First-principles data

r2SCAN meta-GGA predicts that an N dangling bond (backed by two Si) near the interface of Si3N4 on GaN(1-100) (distance from interface 1 into the amorphous Si3N4: 1.5 Å) (remark: one site in one model; shallow levels aren't counted) has a preferred charge state in the p-type limit (Fermi level at the GaN VBM) of 1 e and an equilibrium charge state with EF at the conduction band edge of GaN of -1 e.
HISS predicts that interstitial hydrogen close to the interface between Al2SiO5 and GaN(0001) (z = 3.3 Å into the a-Al2SiO5 from interface 2, GaN N face (000-1) against amorphous Al2SiO5, coordination 1 O (q = +1) and 2 Al (q = -1)) (remark: one site in one model; shallow levels aren't counted; includes a wider rearrangement of the stack) has a preferred charge state in the p-type limit (Fermi level at the GaN VBM) of 1 e and an equilibrium charge state with EF at the conduction band edge of GaN of -1 e.
HSE06 hybrid DFT gives nitrogen on the oxygen site near the interface of SiO2 on polar-face GaN (1.2 Å deep in a-SiO2 on N-face GaN (000-1), interface 2, 2 Si neighbours) (remark: one site in one model; shallow levels aren't counted; includes a wider rearrangement of the stack) a preferred charge state in the p-type limit (Fermi level at the GaN VBM) of 2 e and an equilibrium charge state with EF at the conduction band edge of GaN of -1 e.
r2SCAN meta-GGA predicts that an Al vacancy near the interface of pseudomorphic Al0.25Ga0.75N on GaN(0001) (1.6 Å into the Al0.25Ga0.75N from interface 1, the Ga face, (0001), of GaN against Al0.25Ga0.75N, at a site bonded to 4 N) (remark: one site in one model; shallow levels aren't counted; the defect moves or rebonds away from this site) has a preferred charge state in the p-type limit (Fermi level at the GaN VBM) of 3 e and an equilibrium charge state with EF at the conduction band edge of GaN of -3 e.
HISS predicts that interstitial oxygen close to the interface between HfO2 and GaN(0001) (3.5 Å on the HfO2 side of interface 1 (Ga-face GaN(0001)/a-HfO2), bonded to 3 Hf + 1 O at charge 0 and to 4 Hf at charge -2) (remark: one site in one model; shallow levels aren't counted; includes a wider rearrangement of the stack) has a preferred charge state in the p-type limit (Fermi level at the GaN VBM) of 0.00 e and an equilibrium charge state with EF at the conduction band edge of GaN of -2 e.